DFT results

Compound, Space group, Functional, Result
AuCoSc₂, "P4/mmm, no. 123", r²SCAN, plasma frequency 4.65 eV; Fermi velocity v_F (rms) 5.67 ×10⁵ m/s; resistivity–mean free path product (ρλ) 14.1 ×10⁻¹⁶ Ω m²; lowest plasma frequency ω_p 2.38 eV; largest principal plasma frequency 5.44 eV; electrical resistivity times electron mean free path (ρ·λ) for transport along the best axis 10.9 ×10⁻¹⁶ Ω m²
HfNb2Mo8, C2/m, r²SCAN, ⟨q_Bader⟩(Hf) 1.14 e; ⟨q_Bader⟩(Nb) 0.52 e; ⟨q_Bader⟩(Mo) -0.27 e
Al₈ScY₃, "R3m, no. 160", r²SCAN, stiffness matrix element C11 178 GPa; stiffness matrix element C12 39.8 GPa; stiffness matrix element C13 44.4 GPa; stiffness matrix element C33 173 GPa; stiffness matrix element C44 73.6 GPa; stiffness matrix element C14 6.1 GPa
Ca2Au3In4Si2, Cmmm, r²SCAN, real part of the relative permittivity at 633 nm -3.4; imaginary dielectric function ε_2(633 nm) 17
Pd₃RhLa₂Ge₄, "P-4m2, no. 115", r²SCAN, modulus of rigidity (G) 31.7 GPa; Young's modulus E 87.4 GPa; Poisson's ratio 0.38; ρ_calc 8.54 g/cm3; bulk modulus 121 GPa; universal elastic anisotropy index 2.8
ZrMn₂Sr₃O₉, "P-3m1, no. 164", r2SCAN+U shifted to the HSE06 gap, index of refraction at 589 nm for light polarized perpendicular to the c-axis 2.38; index of refraction for c-polarized light (589 nm) 2.39
Sc₃P₂Se, "I4/mmm, no. 139", r²SCAN, principal EFG component V_zz at the P site -0.52 ×10²¹ V/m²; EFG asymmetry parameter η at the P site 0.00
BiGaZr₆, "Pm-3, no. 200", r²SCAN, plasma frequency 3.47 eV; Fermi velocity v_F (rms) 3.43 ×10⁵ m/s; resistivity–mean free path product (ρλ) 14.7 ×10⁻¹⁶ Ω m²; spin polarization P of the electric current 23 %
Sc₆NiBr₁₀, "P-1, no. 2", r2SCAN with spin–orbit coupling, r²SCAN bandgap including SOC 0.75 eV
PtTe₂F, "C2/m, no. 12", HSE06, computed smallest direct gap 0.63 eV; computed E_g^SOC 0.39 eV; computed minimum vertical band gap in the presence of SOC 0.54 eV
Mg₂CaSbN, "P4/mmm, no. 123", r²SCAN, principal EFG component V_zz at the Ca site -6.87 ×10²¹ V/m²; EFG asymmetry parameter η at the Ca site 0.00; magnitude of the Ca quadrupole coupling constant 6.77 MHz; frequency of the uppermost Ca NQR line 1.45 MHz; principal EFG component V_zz at the Mg site -4.08 ×10²¹ V/m²; EFG asymmetry parameter η at the Mg site 0.10
AgNiTi, "I4mm, no. 107", r²SCAN, average interband dielectric loss factor ε″ over the 800–2500 nm band 22
C14H12N2NiO2, P21/c, r2SCAN+rVV10, magnitude of the Ni quadrupole coupling constant 58.8 MHz; frequency of the uppermost Ni NQR line 31.7 MHz; principal EFG component V_zz at the O site 12.0 ×10²¹ V/m²; EFG asymmetry parameter η at the O site 0.33; magnitude of the O quadrupole coupling constant 7.44 MHz; frequency of the uppermost O NQR line 2.19 MHz
HfTi2NiPd3As4, Pm, r²SCAN, Hf 5d partial density of states at the Fermi level per eV per Hf atom 0.16; Ti 3d partial density of states at the Fermi level per eV per Ti atom 0.45; Ni 3d partial density of states at the Fermi level per eV per Ni atom 0.17; Pd 4d partial density of states at the Fermi level per eV per Pd atom 0.076; As 4s partial density of states at the Fermi level per eV per As atom 0.004; As 4p partial density of states at the Fermi level per eV per As atom 0.069
Cd(CH₄N₂S)₂(SCN)₂, "P-1, no. 2", r2SCAN+rVV10, electron effective mass m* 2.50 m0
NiCs₂P₂S₆, "P2₁/c, no. 14", r2SCAN+rVV10 shifted to the HSE06 gap, refractive index in the long-wavelength limit 2.10; clamped-ion dielectric permittivity ε(∞) 4.39; index of refraction at 589 nm 2.17; optical birefringence (λ → ∞) 0.214; 589 nm birefringence 0.242; Abbe number 21